Task: estimate the r²SCAN result for the complex formed by an interstitial hydrogen atom and a missing oxygen atom (H_i–V_O) in monoclinic hafnium(IV) oxide (charge -2, at a 4-fold site of O, C1 symmetry, local vibrational mode: the 2nd highest of 3).
Answer: harmonic wavenumber 1216 cm-1, harmonic wavenumber (D in place of the defect's H) 883 cm-1 and harmonic wavenumber (¹⁸O in place of ¹⁶O at an O 2.23 Å from the defect's H) 1214 cm-1

Q: What does r²SCAN give for an O atom (bonded to 1 In, 1 Ga and 1 Zn; 2.72 Å from the defect) at interstitial H (charge -1; as a hydroxyl; nearest metals Zn at 2.5 Å, In at 2.7 Å, In at 2.7 Å, Zn at 3.1 Å and In at 3.3 Å) in amorphous InGaZnO4 with a low mass density of 5.24 g cm⁻³ (remark: such values missed their lab check; a learned potential made the glass; it may ionize in a larger cell; metals trap two of the electrons, and in HSE06 such forms are almost never as stable as charge +1; includes a lasting rearrangement of the glass)?
A: The quadrupole coupling C_Q of ¹⁷O is -5.20 MHz and the field-gradient asymmetry η is 0.56.

Q: What does rev-vdW-DF2 give for a single Ge-for-Al substitution 2.5 Å under the mixed Al–Sc termination of Al3Sc(111)?
A: The height of Ge above the clean surface's top atoms is -2.53 Å, the displacement of Ge from the lattice site is 0.04 Å, the distance from Ge to the nearest Sc is 2.75 Å, the distance from Ge to the nearest Al is 2.87 Å, the Bader charge of Ge is -1.26 e and the largest displacement of a host atom is 0.12 Å.

Task: estimate the PBE0-D3(BJ)/SMD//B3LYP-D4 with no outer waters result for the aqueous conversion of [TaF4(OH)(H2O)] (octahedral, singlet) to [TaF4(OH)(H2O)2] (capped trigonal prismatic, singlet) (equation balanced using liquid H2O) (remark: not checked against measurements).
Answer: standard Gibbs energy change at 25 °C 27.8 kJ/mol

Task: estimate the PBE0-D3(BJ)//ωB97X-D3(BJ) result for the gas-phase dissociative electron attachment e⁻ + SnCl2(NMe2) → SnCl2 + NMe2⁻ (remark: not checked against measurements).
Answer: thermochemical threshold energy at 0 K 0.65 eV

Q: What does r2SCAN+rVV10 give for the band of the Si-Si stretch of Si bonded to C, two Cl and Si (mixed with the symmetric Si-Cl stretch of Cl bonded to Si; motion of the slab's own bonds; one mode per cell) at the reacting site after the step Si-H* + Si(nPr)Cl3 → Si-Si(nPr)Cl2* + HCl on H-passivated Si(100)-2×1 surface made up of H–Si–Si–H dimers (supercell cross-section 1.2 nm²) (remark: the product may have lower forms)?
A: The harmonic wavenumber is 446 cm-1 and the harmonic wavenumber with D in place of H is 429 cm-1.

Task: estimate the r2SCAN+rVV10 result for the reaction HfCp(NMe2)3 → C11H22HfN3* + H* (by C-H scission; HfCp(NMe2)3 = (cyclopentadienyl)tris(dimethylamido)hafnium) at a full inhibitor layer of butanoic acid (bound by nPrCOOH → C4H7O* + O* + ½ H2; 4.0 per nm²), less one molecule per cell, on bare (110) face of tungsten (simulation cell cross-section 1.48 nm²).
Answer: reacting C-H distance at the transition state 1.43 Å, reacting H-W distance at the transition state 1.83 Å and reacting C-W distance at the transition state 2.28 Å

Q: What does r²SCAN give for a Zn atom (bonded to 5 O; 3.93 Å from the defect) at an O vacancy (charge +2; the missing O was bonded to 2 Ga and 1 Zn; nearest metals Zn at 2.7 Å, Ga at 2.7 Å, Ga at 3.1 Å, Zn at 3.7 Å and Ga at 3.8 Å) in amorphous gallium-zinc oxide (1:1 Ga:Zn) (remark: not checked against measurements; a learned potential made the glass; without the cell's charged background, about 0.2 eV higher per unit of positive charge; with the core hole its sign may differ)?
A: The initial-state Zn 1s binding-energy shift (relative to its element's mean in the defect-free film) is -0.31 eV and the initial-state Zn 1s binding-energy shift (relative to the same atom without the defect) is -0.13 eV.

Q: What does r2SCAN+rVV10 give for Pca2₁ ZrO2 with 3.12% Mg on cation sites, compensated by vacancies on 1.56% of O sites ((001) film, ε_xx = ε_yy = -3%, single SQS cell (Zr31MgO63))?
A: The volume per cation site is 32.55 Å³, the mean polar displacement of the anions from their fluorite sites is 0.299 Å and the mean in-plane stress (positive if tensile) is -14.6 GPa.

Task: estimate the rev-vdW-DF2 result for an ordered monolayer of the carboxylic acid C3H6O2 (R-COOH → RCOO* + ½ H2, R = ethyl) on Ru(0001) (clean surface) (4.54 × 10¹⁴ molecules/cm², 2 per cell) (remark: this kind of calculation missed its lab check; such changes were mostly too negative).
Answer: change in work function on coating -1.66 eV

Q: What does ωB97M-V//ωB97X-D3(BJ) give for the gas-phase dissociation Pt(OAc)⁻ (rearranged) → Pt⁻ + OAc (remark: not checked against measurements; unsure, as CCSD(T) disagrees)?
A: The dissociation energy at 0 K is 3.26 eV.

Q: What does RPBE + transition-state theory with r2SCAN vibrations give for a missing-atom defect in the (111) surface of a bcc Mo crystal (bulk-terminated surface) (remark: the same calculation in r2SCAN missed its lab check on pure metals' adatoms; this ideal face wouldn't be stable in equilibrium)?
A: The log10 of the defect's own diffusion coefficient in cm²/s at 300 °C is -13.6, the log10 of the surface mass-transport diffusivity δD in cm³/s at 100 °C is -35.6, the log10 of the surface mass-transport diffusivity δD in cm³/s at 300 °C is -26.3 and the log10 of the surface mass-transport diffusivity δD in cm³/s at 400 °C is -23.7.

Q: What does HSE06//r2SCAN+rVV10 give for O adsorbed on clean Ge(100)-p(2×2) with tilted dimers, 18.8 atoms/nm² (1.28 nm^2 surface supercell) (remark: a rebuilt layer, which a real surface needn't reach; r2SCAN+rVV10 missed its lab check on level shifts)?
A: The highest occupied level of the slab (relative to vacuum) is -6.36 eV and the lowest unoccupied level of the slab (relative to vacuum) is -4.47 eV.

Q: What does r2SCAN+rVV10 give for a single Ru atom adsorbed on a free-standing 1H-MoS2 monolayer containing one substitutional Re at one Mo site (TS for passing through the sheet)?
A: The shortest Ru-Mo distance is 2.64 Å and the deformation energy of the sheet is 7.13 eV.

Task: estimate the optB88-vdW//rev-vdW-DF2 result for Rh(CH2CHCH2)2 adsorbed on Si-terminated MnP-type RhSi(011) (axes b < a < c) (remark: the same calculation in rev-vdW-DF2 missed its lab check).
Answer: formation energy (against Rh(s), CH4(g) and H2(g)) 4.65 eV

Q: What does HSE06 ΔSCF on r2SCAN+rVV10 geometries give for a C atom (in C9H17HfN2; bonded to 3 H and N; one of 4 alike) of the adsorbed product of the step N-H* + HfCp(NMe2)3 → N-Hf(C5H5)(NMe2)2* + HNMe2 on β-Si3N4(0001) surface with 6.0 NH2 and 6.0 NH groups per nm² (adsorbed at an areal density of 0.67/nm²) (remark: not checked against measurements; the product may have lower forms)?
A: The core-level C 1s binding-energy shift (relative to C bonded to 3 H and N in gaseous HfCp(NMe2)3) is -0.98 eV.

Task: estimate the ωB97M-V//ωB97X-D3(BJ) result for O⁻ formation from gaseous ClO2 by electron-induced ion-pair dissociation, leaving ClO⁺ (remark: not checked against measurements).
Answer: thermochemical threshold energy at 0 K 11.77 eV

Task: estimate the ωB97M-V/C-PCM//B3LYP-D4 result for the cleavage of the Si-N bond in Si(OH)3-NH2 (Si3N4 cluster model) by aqueous F⁻ in the presence of NH4⁺ (1 M pre-complexed etchant, +3 explicit H2O, associative route) (remark: this method missed its lab check; the change with temperature is unreliable; ωB97M-V's Si-N barriers are far below those from measured etch rates).
Answer: log10 of the Eyring rate per bond in s⁻¹ (80 °C, 1 mol/L of preassociated etchant) 3.8

Task: estimate the transition-state theory on HSE06-D3(BJ)//r2SCAN+rVV10 result for the reaction O-H* + HfCpCl3 → O-Hf(C5H5)Cl2* + HCl (HfCpCl3 = trichloro(cyclopentadienyl)hafnium) on amorphous Al2O3 surface with an OH density of 7.2 nm⁻² (1.11 nm² supercell, gas pressure 10 Pa) (remark: r2SCAN+rVV10 missed its lab check on sticking probabilities; a higher saddle may lie on the way; a lower path may exist; includes a surface proton's move; one patch of a glass that a learned potential made; other bonds change too; the slab has a lower form; with estimated vibrations).
Answer: Arrhenius activation energy of the reaction from the adsorbed state (250 °C) 0.88 eV and log10 of the rate constant of the reaction from the adsorbed state in s⁻¹ (250 °C) 5.0

Q: What does TASK give for an interface-adjacent O interstitial in the Al2O3/GaN(0001) heterostructure (3.1 Å into the amorphous Al2O3 from interface 1, the Ga face, (0001), of GaN against Al2O3, bonded to 2 Al + 1 O at charge 0, bonded to 3 Al at charge -2) (remark: one site in one model; the same calculation in HSE06 missed its lab check)?
A: The effective correlation energy U (charge -1) is -0.30 eV.

Task: estimate the ωB97M-V//ωB97X-D3(BJ) result for the gas-phase dissociation Zr(NH2)2(NMe2)⁺ → Zr(NH2)(NMe2) + NH2⁺ (remark: not checked against measurements; a ground state's spin is unsure; spin-contaminated).
Answer: dissociation energy at 0 K 10.09 eV

Task: estimate the HISS result for a Ga DB (As_2O back-bonded) near Al2O3/In0.5Ga0.5As(001) with cation termination (0.5 Å into the In0.5Ga0.5As from interface 1, the upper cation-terminated (001) face of In0.5Ga0.5As against Al2O3, total charge 0, reaction: Ga• + H2O → Ga-OH + H) (remark: one path at one site in one model; the dangling bond's spin starts on another atom; the released atom ends up bonded, not free; the reactants have a lower arrangement; not checked against measurements).
Answer: energy of the initial state relative to the neutral dangling bond alone and H2O in the gas -0.42 eV

Task: estimate the harmonic transition-state theory on RPBE//rev-vdW-DF2 result for HCHO* dissociation into CH2* and O* on the Si-terminated C49-TiSi2(021) surface (a < c < b).
Answer: log10 of the backward rate constant in s⁻¹ (300 °C, per site at unit coverages) -2.9 and log10 of the reaction probability per collision from the gas (300 °C) -0.6

Q: What does r2SCAN-D4/SMD//B3LYP-D4 give for the aqueous cleavage of the Si-Si bond of Si(SiH3)(NH2)(OH)-SiH3 (a cluster model of silicon with nitrogen) by water (associative mechanism, in pure water, 3 extra water molecules treated explicitly) (remark: this method missed its lab check)?
A: The Gibbs energy barrier at 25 °C (largest rise from the reactants or any minimum reached first) is 56.8 kJ/mol and the log10 of the Eyring rate per bond in s⁻¹ (25 °C, in pure water) is 2.8.